First-principles data

- In2B5N7 in Cm: MACE-MPA-0 (machine-learned potential) formation energy per atom -0.46 eV atom⁻¹